At the PBEsol level, a (110)-oriented surface of thortveitite (scandium disilicate) (15.2-Å-thick slab) shows a surface energy of 0.96 J/m2. According to PBE+D4, a (11$\bar{2}$0)-oriented surface of AlGaO$_3$ (aluminum gallium oxide) (space group R3c) (4.9-Å-thick slab) has an ionization energy of 6.75 eV. At the PBEsol level, a neutral La vacancy in C15 Mg2La (space group Fd-3m) (24-atom cell, La-rich) shows a formation energy of 1.95 eV. At the r2SCAN level, an Ag-for-Bi substitution in KBi$_2$ intermetallic (space group Fd$\bar{3}$m) (sublattice concentration 1/16) shows a lattice constant a of 9.423 Å, a mean distance from the doped site to its 6 nearest neighbours of 3.182 Å and a change in volume per atom of -2.249 %.